compound & symmetry & case & functional & remark & result \\
\hline
WAs$_2$ & C2/m & niobium substitutional on tungsten (Nb$_{W}$), substitution level 1/12 & GGA-PBEsol & - & energy of substitution -1.39 eV \\
YbCu2Si2 & I4/mmm & - & LDA & - & electronic DOS in a window of about ±0.2 eV centered on the Fermi energy 0.295 states/eV per atom \\
(010)-oriented CuZn$_3$Ga surface & Cmcm & 23.0 Å slab & LDA & - & electronic DOS in a window of about ±0.2 eV centered on the Fermi energy 0.270 states/eV per atom \\
Mg2CdZn2O5 & I-4m2 & La substituting for Mg, 1 in 10 & BEEF-vdW & doubtful: it includes the strain energy of another functional's geometry & energy of substitution -0.85 eV \\